O6 Sc1 Y3 (R3, rhombohedral), -0.5% biaxial strain in the (10-10) plane by PBEsol -> conduction-band effective mass 0.65 mₑ
Pb2TiSnO6 (Pmm2), +3.6% shear strain between [010] and [001] by LDA+U -> conduction-band effective mass 0.53 mₑ
Ge1 N2 O1 Si1 (Cc, monoclinic), -3% biaxial strain in the (010) plane by PBEsol -> conduction-band effective mass 0.43 mₑ
F2 Lu1 Se2 Y1 (R-3m, rhombohedral), +1.6% biaxial strain in the (0001) plane by PBE -> conduction-band effective mass 0.54 mₑ
La1 Na1 O6 Zr2 (P4/mmm, tetragonal) by PBEsol+U (remark: doubtful) -> conduction-band effective mass 0.57 mₑ
Al1 Ga1 In2 O6 (R3, rhombohedral), +1% uniaxial strain along [0001] by PBE -> conduction-band effective mass 0.21 mₑ
Ge1 O8 Si2 Sn1 (Imm2, orthorhombic) by PBEsol -> conduction-band effective mass 0.30 mₑ
hexagonal La2O3, +1.5% biaxial strain in the (10-10) plane, other dimensions held by WC (remark: doubtful) -> conduction-band effective mass 1.37 mₑ
O6 Pb1 Sr1 Ti2 (P4/mmm, tetragonal) by r2SCAN (remark: doubtful) -> conduction-band effective mass 0.67 mₑ
B2 N1 P1 (R3m, rhombohedral) by LAK -> conduction-band effective mass 0.42 mₑ
La1 Mn1 O1 P1 (P4/nmm, tetragonal), at 4 GPa by r2SCAN (remark: doubtful) -> conduction-band effective mass 3.38 mₑ
Ge2 Hf1 O8 Si1 (Cmmm, orthorhombic) by PBEsol -> conduction-band effective mass 0.33 mₑ